Computed values

gas-phase ion-pair formation e⁻ + Ni(vtms)(CO)3 → Ni(CO)3⁻ + SiMe3(vinyl)⁺ + e⁻, vtms: vinyltrimethylsilane by r2SCAN-D4//ωB97X-D3(BJ) (remark: not checked against measurements; the double hybrid and the other functionals disagree) => 0 K thermochemical threshold energy 8.29 eV
NbCl₄ + F⁻ channel of DEA to gaseous NbFCl₄ by CCSD(T)//ωB97X-D3(BJ) (remark: not checked against measurements; some of this molecule's thresholds have a large triples correction) => 0 K thermochemical threshold energy 1.21 eV
gas-phase ion-pair formation e⁻ + Hf(NMe2)(OH)3 → Hf(NMe2)(OH)2⁺ + OH⁻ + e⁻ by CCSD(T)//ωB97X-D3(BJ) (remark: not checked against measurements) => 0 K thermochemical threshold energy 9.83 eV
gas-phase dissociative ionization e⁻ + BCl3(PMe3) → BCl2(PMe3) + Cl⁺ + 2 e⁻ by CCSD(T)//ωB97X-D3(BJ) (remark: not checked against measurements) => 0 K thermochemical threshold energy 17.57 eV
gas-phase dissociative electron attachment e⁻ + PdCl2(tmeda) → PdCl2⁻ + tmeda, tmeda: tetramethylethylenediamine by B2GP-PLYP-D3(BJ)//ωB97X-D3(BJ) (remark: not checked against measurements) => 0 K thermochemical threshold energy -0.60 eV
dissociative ionization of gaseous Nb(CMe3)F₄ by electron impact, giving neutral NbF₄, the tert-butyl cation and 2 outgoing electrons by ωB97M-V//ωB97X-D3(BJ) (remark: not checked against measurements) => 0 K thermochemical threshold energy 8.58 eV
the gas-phase ion-pair formation e⁻ + Co(CO)(NO)(PMe3) → Co(CO)(PMe3)⁺ + NO⁻ + e⁻ by ωB97M-V//ωB97X-D3(BJ) (remark: not checked against measurements; spin-contaminated) => 0 K thermochemical threshold energy 7.02 eV
gas-phase ion-pair formation e⁻ + YCp2Br → YCpBr⁺ + Cp⁻ + e⁻ by r2SCAN-D4//ωB97X-D3(BJ) (remark: not checked against measurements) => 0 K thermochemical threshold energy 8.27 eV
gas-phase dissociative electron attachment e⁻ + V(vinyl)4 → V(vinyl)3⁻ (rearranged) + C2H3 by ωB97M-V//ωB97X-D3(BJ) (remark: not checked against measurements) => 0 K thermochemical threshold energy 0.86 eV
gas-phase dissociative ionization e⁻ + VCl3(NEt2) → VCl2(NEt2) + Cl⁺ + 2 e⁻ by B2GP-PLYP-D3(BJ)//ωB97X-D3(BJ) (remark: not checked against measurements; spin-contaminated; a structure keeps a stray imaginary mode) => 0 K thermochemical threshold energy 15.63 eV
the gas-phase dissociative ionization e⁻ + Cr(CO)5(NCMe) → Cr(CO)5⁺ + MeCN + 2 e⁻, NCMe: acetonitrile by PBE0-D3(BJ)//ωB97X-D3(BJ) (remark: not checked against measurements; the double hybrid and the other functionals disagree; a ground state's spin is unsure) => 0 K thermochemical threshold energy 9.31 eV
gas-phase dissociative electron attachment e⁻ + PtCp2 → PtCp + Cp⁻ by r2SCAN-D4//ωB97X-D3(BJ) (remark: not checked against measurements) => 0 K thermochemical threshold energy 1.57 eV
gas-phase ion-pair formation e⁻ + PdCp2 → PdCp⁺ + Cp⁻ + e⁻ by r2SCAN-D4//ωB97X-D3(BJ) (remark: not checked against measurements; a ground state's spin is unsure) => 0 K thermochemical threshold energy 7.74 eV